Computed values

At the r²SCAN level, a substitutional Re impurity at the Si site (Re_Si) in β-Si3N4 (net spin 1 μB at charge 0 and 0 μB at charge -1) (remark: from an extrapolated curve; such barriers missed their lab check, and real ones can be far lower) shows a hole capture barrier Eb (classical, CCD, initial charge state q = -1) of 2.12 eV. According to r²SCAN, a complex of a N interstitial defect and a H interstitial defect (N_i–H_i) in monoclinic HfO2 (space group P2_1/c, No. 14) (net spin 1 μB at charge +3 and 0 μB at charge +2, in a metastable form at charge +2) (remark: the pair isn't bound at some charges; the host also self-traps holes; from an extrapolated curve; such barriers missed their lab check, and real ones can be far lower) has a hole capture barrier Eb (classical, CCD, initial charge state q = +2) of 0.09 eV and a non-radiative hole-capture barrier by Marcus theory, starting from charge state +2 of 0.09 eV. According to r²SCAN, a C self-interstitial (C_i) in 4H-SiC (net spin 1 μB at charge +1 and 2 μB at charge 0) (remark: the spin is unsure; from an extrapolated curve; such barriers missed their lab check, and real ones can be far lower) has a classical electron-capture energy barrier from the crossing of the configuration-coordinate curves, initial charge +1 of 0.63 eV. According to HSE, Pd on Si's site next to interstitial H in diamond cubic Si (space group Fd-3m) (net spin 1 μB at charge 0 and 0 μB at charge -1) (remark: the spin is unsure; one vibration describes it poorly; such barriers missed their lab check, and real ones can be far lower) has a classical electron-capture energy barrier from the crossing of the configuration-coordinate curves, initial charge 0 of 0.23 eV and a Marcus-theory energy barrier to electron capture, initial charge 0 of 0.03 eV.